Relaxed structures from a DFT study of these cases:
- atomic B on the ferromagnetic Ni(100) surface; 1.8 B atoms/nm²
- subsurface interstitial B under the ferromagnetic Ni(100) surface; 1.8 B atoms/nm²
- inward diffusion of B at the ferromagnetic Ni(100) surface; 1.8 B atoms/nm²
- outward diffusion of B at the ferromagnetic Ni(100) surface; 1.8 B atoms/nm²
- the transition state for diffusion of B into the ferromagnetic Ni(100) surface; 1.8 B atoms/nm²

They can include metastable forms, forms that only their symmetry keeps from distorting, and reference structures, such as a clean host or a free molecule. Many lattices were held, and may come from another functional. Learned potentials proposed many of the starting structures, and made any amorphous part.

A slab (1 B and 63 Ni atoms, net moment 36.6 μB), relaxed in rev-vdW-DF2 with the first 18 atoms held:
64
Lattice="7.4071 0 0 0 7.4071 0 0 0 24" pbc="T T F"
Ni 0 0 5.5
Ni 2.469 0 5.5
Ni 4.938 0 5.5
Ni 0 2.469 5.5
Ni 2.469 2.469 5.5
Ni 4.938 2.469 5.5
Ni 0 4.938 5.5
Ni 2.469 4.938 5.5
Ni 4.938 4.938 5.5
Ni 1.234 1.234 7.246
Ni 3.704 1.234 7.246
Ni 6.173 1.234 7.246
Ni 1.234 3.704 7.246
Ni 3.704 3.704 7.246
Ni 6.173 3.704 7.246
Ni 1.234 6.173 7.246
Ni 3.704 6.173 7.246
Ni 6.173 6.173 7.246
Ni 0 0 8.999
Ni 2.469 0 8.998
Ni 4.938 0 8.998
Ni 0 2.469 8.999
Ni 2.469 2.469 8.998
Ni 4.938 2.469 8.998
Ni 0 4.938 9.002
Ni 2.469 4.938 8.999
Ni 4.938 4.938 8.999
Ni 1.237 1.235 10.747
Ni 3.704 1.235 10.748
Ni 6.17 1.235 10.747
Ni 1.239 3.7 10.748
Ni 3.704 3.701 10.747
Ni 6.168 3.7 10.748
Ni 1.239 6.177 10.748
Ni 3.704 6.175 10.747
Ni 6.168 6.177 10.748
Ni 0 0.003 12.491
Ni 2.474 0.005 12.507
Ni 4.934 0.005 12.507
Ni 0 2.467 12.491
Ni 2.474 2.465 12.506
Ni 4.933 2.465 12.506
Ni 0 4.939 12.47
Ni 2.471 4.938 12.491
Ni 4.936 4.938 12.491
Ni 1.231 1.235 14.25
Ni 6.176 1.235 14.25
Ni 1.231 3.708 14.232
Ni 3.704 3.708 14.249
Ni 6.176 3.708 14.232
Ni 1.231 6.169 14.232
Ni 3.704 6.17 14.249
Ni 6.176 6.169 14.232
Ni 3.704 1.235 14.293
Ni 0 0.006 15.935
Ni 0 2.464 15.936
Ni 0 4.939 15.93
Ni 2.475 4.939 15.936
Ni 4.933 4.939 15.936
Ni 2.397 2.543 16.02
Ni 5.01 2.543 16.02
Ni 2.397 7.336 16.02
Ni 5.01 7.336 16.02
B 3.704 1.236 16.46

A slab (1 B and 63 Ni atoms, net moment 36.5 μB), relaxed in rev-vdW-DF2 with the first 18 atoms held:
64
Lattice="7.4071 0 0 0 7.4071 0 0 0 24" pbc="T T F"
Ni 0 0 5.5
Ni 2.469 0 5.5
Ni 4.938 0 5.5
Ni 0 2.469 5.5
Ni 2.469 2.469 5.5
Ni 4.938 2.469 5.5
Ni 0 4.938 5.5
Ni 2.469 4.938 5.5
Ni 4.938 4.938 5.5
Ni 1.234 1.234 7.246
Ni 3.704 1.234 7.246
Ni 6.173 1.234 7.246
Ni 1.234 3.704 7.246
Ni 3.704 3.704 7.246
Ni 6.173 3.704 7.246
Ni 1.234 6.173 7.246
Ni 3.704 6.173 7.246
Ni 6.173 6.173 7.246
Ni 0 0.002 9.006
Ni 2.469 0.003 8.995
Ni 4.938 0.003 8.995
Ni 0 2.469 9.005
Ni 2.469 2.469 8.995
Ni 4.938 2.469 8.995
Ni 0 4.936 9.005
Ni 2.469 4.935 8.995
Ni 4.938 4.935 8.995
Ni 3.704 1.24 10.748
Ni 3.704 3.697 10.748
Ni 1.245 6.172 10.739
Ni 3.704 6.172 10.731
Ni 6.162 6.172 10.739
Ni 1.242 1.24 10.755
Ni 6.165 1.24 10.755
Ni 1.242 3.698 10.755
Ni 6.165 3.698 10.755
Ni 0 2.469 12.5
Ni 2.496 2.469 12.522
Ni 4.911 2.469 12.522
Ni 0 4.948 12.46
Ni 2.498 4.942 12.489
Ni 4.909 4.942 12.489
Ni 0 7.397 12.46
Ni 2.498 7.403 12.489
Ni 4.909 7.403 12.49
Ni 1.251 1.178 14.203
Ni 6.157 1.178 14.203
Ni 1.251 3.76 14.203
Ni 6.156 3.759 14.203
Ni 1.242 6.172 14.186
Ni 6.166 6.172 14.186
Ni 3.704 6.172 14.342
Ni 3.704 1.239 14.384
Ni 3.704 3.699 14.384
B 0 2.469 15.063
Ni 2.2 2.469 15.99
Ni 5.207 2.469 15.99
Ni 2.305 4.957 16
Ni 5.102 4.957 16
Ni 2.305 7.388 16
Ni 5.103 7.388 16
Ni 0 6.172 16.177
Ni 0 1.134 16.433
Ni 0 3.803 16.433

A slab (1 B and 63 Ni atoms, net moment 36.2 μB), relaxed in rev-vdW-DF2 with the first 18 atoms held:
64
Lattice="7.4071 0 0 0 7.4071 0 0 0 24" pbc="T T F"
Ni 0 0 5.5
Ni 2.469 0 5.5
Ni 4.938 0 5.5
Ni 0 2.469 5.5
Ni 2.469 2.469 5.5
Ni 4.938 2.469 5.5
Ni 0 4.938 5.5
Ni 2.469 4.938 5.5
Ni 4.938 4.938 5.5
Ni 1.234 1.234 7.246
Ni 3.704 1.234 7.246
Ni 6.173 1.234 7.246
Ni 1.234 3.704 7.246
Ni 3.704 3.704 7.246
Ni 6.173 3.704 7.246
Ni 1.234 6.173 7.246
Ni 3.704 6.173 7.246
Ni 6.173 6.173 7.246
Ni 2.471 0.002 8.996
Ni 4.938 0.002 8.999
Ni 7.405 0.002 8.996
Ni 2.471 2.469 8.999
Ni 4.938 2.469 9.002
Ni 7.405 2.469 8.999
Ni 2.471 4.936 8.996
Ni 4.938 4.936 8.999
Ni 7.405 4.936 8.996
Ni 1.235 1.236 10.741
Ni 1.235 3.702 10.741
Ni 1.235 6.172 10.728
Ni 3.705 6.172 10.741
Ni 6.171 6.172 10.741
Ni 3.705 1.236 10.755
Ni 6.171 1.236 10.755
Ni 3.705 3.702 10.755
Ni 6.171 3.702 10.755
Ni 0.016 2.469 12.496
Ni 2.453 2.469 12.496
Ni 4.938 2.469 12.516
Ni 0.011 4.949 12.477
Ni 2.458 4.949 12.477
Ni 4.938 4.954 12.496
Ni 0.012 7.395 12.477
Ni 2.458 7.395 12.477
Ni 4.938 7.391 12.495
Ni 3.615 1.147 14.27
Ni 6.261 1.146 14.269
Ni 1.235 1.235 14.275
Ni 1.234 3.703 14.277
Ni 3.616 3.791 14.272
Ni 6.26 3.792 14.271
Ni 1.235 6.172 14.268
Ni 3.704 6.173 14.276
Ni 6.172 6.173 14.276
B 4.939 2.468 14.553
Ni 0.002 2.468 15.986
Ni 2.462 2.468 15.987
Ni 4.939 4.947 15.987
Ni 0.015 4.952 16.004
Ni 2.455 4.952 16.003
Ni 0.015 7.392 16.003
Ni 2.455 7.392 16.003
Ni 4.939 7.406 15.986
Ni 4.934 2.476 16.395

A slab (1 B and 63 Ni atoms, net moment 36.4 μB), relaxed in rev-vdW-DF2 with the first 18 atoms held:
64
Lattice="7.4071 0 0 0 7.4071 0 0 0 24" pbc="T T F"
Ni 0 0 5.5
Ni 2.469 0 5.5
Ni 4.938 0 5.5
Ni 0 2.469 5.5
Ni 2.469 2.469 5.5
Ni 4.938 2.469 5.5
Ni 0 4.938 5.5
Ni 2.469 4.938 5.5
Ni 4.938 4.938 5.5
Ni 1.234 1.234 7.246
Ni 3.704 1.234 7.246
Ni 6.173 1.234 7.246
Ni 1.234 3.704 7.246
Ni 3.704 3.704 7.246
Ni 6.173 3.704 7.246
Ni 1.234 6.173 7.246
Ni 3.704 6.173 7.246
Ni 6.173 6.173 7.246
Ni 0 0 9.003
Ni 2.469 0 9.003
Ni 4.938 0 8.994
Ni 2.48 2.458 8.996
Ni 4.938 2.469 9.003
Ni 7.397 2.458 8.996
Ni 2.48 4.949 8.996
Ni 4.938 4.938 9.003
Ni 7.397 4.949 8.996
Ni 1.235 3.704 10.659
Ni 1.235 1.221 10.759
Ni 3.713 1.225 10.754
Ni 6.163 1.225 10.754
Ni 3.718 3.703 10.759
Ni 6.159 3.703 10.759
Ni 1.235 6.186 10.758
Ni 3.713 6.182 10.754
Ni 6.163 6.182 10.754
Ni 0.007 0 12.549
Ni 2.463 0 12.549
Ni 4.939 0 12.547
Ni 2.566 2.373 12.548
Ni 7.312 2.373 12.547
Ni 4.939 2.476 12.549
Ni 4.939 4.931 12.549
Ni 2.565 5.034 12.548
Ni 7.312 5.034 12.547
B 1.235 3.703 12.563
Ni 1.235 1.228 14.349
Ni 3.711 3.703 14.349
Ni 6.166 3.703 14.349
Ni 1.235 6.179 14.349
Ni 3.714 1.224 14.351
Ni 6.163 1.224 14.351
Ni 3.714 6.182 14.35
Ni 6.163 6.182 14.351
Ni 1.236 3.704 14.473
Ni 0.003 0 16.038
Ni 2.468 0 16.038
Ni 4.939 2.471 16.039
Ni 4.939 4.936 16.039
Ni 4.939 0 16.056
Ni 2.492 2.447 16.061
Ni 7.385 2.447 16.061
Ni 2.492 4.961 16.061
Ni 7.385 4.96 16.061

A slab (1 B and 63 Ni atoms, net moment 36.5 μB), relaxed in rev-vdW-DF2 with the first 18 atoms held:
64
Lattice="7.4071 0 0 0 7.4071 0 0 0 24" pbc="T T F"
Ni 0 0 5.5
Ni 2.469 0 5.5
Ni 4.938 0 5.5
Ni 0 2.469 5.5
Ni 2.469 2.469 5.5
Ni 4.938 2.469 5.5
Ni 0 4.938 5.5
Ni 2.469 4.938 5.5
Ni 4.938 4.938 5.5
Ni 1.234 1.234 7.246
Ni 3.704 1.234 7.246
Ni 6.173 1.234 7.246
Ni 1.234 3.704 7.246
Ni 3.704 3.704 7.246
Ni 6.173 3.704 7.246
Ni 1.234 6.173 7.246
Ni 3.704 6.173 7.246
Ni 6.173 6.173 7.246
Ni -0.001 0 9.002
Ni 2.469 0 9.004
Ni 4.939 0 8.998
Ni 0.001 2.468 9.001
Ni 2.469 2.469 9.002
Ni 4.94 2.47 8.998
Ni 2.468 4.937 8.998
Ni 4.94 4.936 8.991
Ni 7.406 4.936 8.998
Ni 3.711 1.24 10.745
Ni 3.71 3.708 10.747
Ni 1.229 6.164 10.745
Ni 3.717 6.159 10.737
Ni 6.168 6.166 10.747
Ni 1.231 1.238 10.756
Ni 6.17 1.238 10.753
Ni 1.231 3.705 10.752
Ni 6.17 3.706 10.752
Ni 2.498 7.378 12.447
Ni 2.479 2.481 12.478
Ni 4.93 2.475 12.512
Ni 7.386 2.49 12.505
Ni 2.48 4.939 12.492
Ni 4.95 4.926 12.527
Ni 7.401 4.946 12.512
Ni 4.938 7.396 12.492
Ni 7.395 7.397 12.478
Ni 1.276 1.193 14.12
Ni 3.676 1.209 14.245
Ni 1.259 6.2 14.245
Ni 6.122 1.256 14.263
Ni 3.669 3.676 14.282
Ni 1.214 3.754 14.263
Ni 3.729 6.147 14.265
Ni 6.2 6.208 14.281
Ni 6.18 3.696 14.358
B 0.156 2.314 15.24
Ni 0.049 0.318 15.995
Ni 2.153 2.42 15.994
Ni 4.676 2.408 16.024
Ni 2.502 4.925 15.968
Ni 4.984 4.893 16.011
Ni 0.06 5.201 16.023
Ni 2.492 7.383 15.952
Ni 4.951 7.374 15.968
Ni 6.803 3.074 16.754

A slab (1 B and 63 Ni atoms, net moment 36.5 μB), relaxed in rev-vdW-DF2 with the first 18 atoms held:
64
Lattice="7.4071 0 0 0 7.4071 0 0 0 24" pbc="T T F"
Ni 0 0 5.5
Ni 2.469 0 5.5
Ni 4.938 0 5.5
Ni 0 2.469 5.5
Ni 2.469 2.469 5.5
Ni 4.938 2.469 5.5
Ni 0 4.938 5.5
Ni 2.469 4.938 5.5
Ni 4.938 4.938 5.5
Ni 1.234 1.234 7.246
Ni 3.704 1.234 7.246
Ni 6.173 1.234 7.246
Ni 1.234 3.704 7.246
Ni 3.704 3.704 7.246
Ni 6.173 3.704 7.246
Ni 1.234 6.173 7.246
Ni 3.704 6.173 7.246
Ni 6.173 6.173 7.246
Ni 0 0.001 8.998
Ni 2.469 0.001 8.998
Ni 4.938 0 8.999
Ni 0 2.469 8.998
Ni 2.469 2.469 8.998
Ni 4.938 2.469 8.999
Ni 0 4.938 8.999
Ni 2.47 4.938 8.999
Ni 4.938 4.938 9.001
Ni 1.235 1.235 10.746
Ni 3.702 1.235 10.746
Ni 6.175 1.235 10.746
Ni 1.235 3.702 10.746
Ni 3.7 3.7 10.748
Ni 6.177 3.7 10.748
Ni 1.235 6.175 10.746
Ni 3.7 6.177 10.748
Ni 6.177 6.177 10.748
Ni 0.005 0.006 12.504
Ni 2.465 0.006 12.504
Ni 4.939 0.003 12.489
Ni 0.005 2.465 12.504
Ni 2.465 2.465 12.503
Ni 4.939 2.467 12.489
Ni 0.003 4.939 12.489
Ni 2.467 4.939 12.489
Ni 4.939 4.939 12.469
Ni 3.708 1.236 14.246
Ni 6.17 1.236 14.246
Ni 1.235 3.708 14.246
Ni 3.708 3.708 14.227
Ni 6.17 3.708 14.228
Ni 1.235 6.171 14.246
Ni 3.708 6.17 14.228
Ni 6.17 6.17 14.228
Ni 1.236 1.236 14.29
Ni 4.94 0.006 15.932
Ni 4.94 2.465 15.931
Ni 0.005 4.94 15.932
Ni 2.464 4.939 15.931
Ni 4.939 4.939 15.926
Ni 2.544 2.543 16.016
Ni 7.337 2.543 16.015
Ni 2.544 7.336 16.017
Ni 7.337 7.336 16.016
B 1.237 1.236 16.458

A slab (1 B and 63 Ni atoms, net moment 36.2 μB), relaxed in rev-vdW-DF2 with the first 18 atoms held:
64
Lattice="7.4071 0 0 0 7.4071 0 0 0 24" pbc="T T F"
Ni 0 0 5.5
Ni 2.469 0 5.5
Ni 4.938 0 5.5
Ni 0 2.469 5.5
Ni 2.469 2.469 5.5
Ni 4.938 2.469 5.5
Ni 0 4.938 5.5
Ni 2.469 4.938 5.5
Ni 4.938 4.938 5.5
Ni 1.234 1.234 7.246
Ni 3.704 1.234 7.246
Ni 6.173 1.234 7.246
Ni 1.234 3.704 7.246
Ni 3.704 3.704 7.246
Ni 6.173 3.704 7.246
Ni 1.234 6.173 7.246
Ni 3.704 6.173 7.246
Ni 6.173 6.173 7.246
Ni 2.471 0.002 8.997
Ni 4.938 0.002 9
Ni 7.405 0.002 8.997
Ni 2.471 2.469 9
Ni 4.938 2.469 9.003
Ni 7.405 2.469 9
Ni 2.471 4.936 8.996
Ni 4.938 4.936 9
Ni 7.405 4.936 8.997
Ni 1.235 1.236 10.743
Ni 1.235 3.702 10.743
Ni 1.235 6.172 10.729
Ni 3.705 6.172 10.742
Ni 6.171 6.172 10.743
Ni 3.705 1.236 10.757
Ni 6.171 1.236 10.757
Ni 3.705 3.702 10.756
Ni 6.171 3.702 10.757
Ni 0.016 2.469 12.498
Ni 2.453 2.469 12.498
Ni 4.937 2.47 12.515
Ni 0.012 4.949 12.48
Ni 2.458 4.949 12.48
Ni 4.938 4.954 12.498
Ni 0.012 7.395 12.48
Ni 2.458 7.395 12.48
Ni 4.938 7.391 12.498
Ni 3.614 1.147 14.276
Ni 6.26 1.147 14.272
Ni 1.234 1.234 14.279
Ni 1.234 3.701 14.282
Ni 3.614 3.793 14.279
Ni 6.26 3.793 14.275
Ni 1.237 6.17 14.271
Ni 3.706 6.173 14.282
Ni 6.173 6.173 14.278
B 4.937 2.47 14.548
Ni 4.942 -0.001 15.992
Ni 0 2.465 15.992
Ni 2.456 2.464 15.993
Ni 0.016 4.953 16.008
Ni 2.455 4.952 16.01
Ni 4.943 4.951 15.993
Ni 0.015 7.392 16.005
Ni 2.454 7.391 16.008
Ni 4.928 2.479 16.392
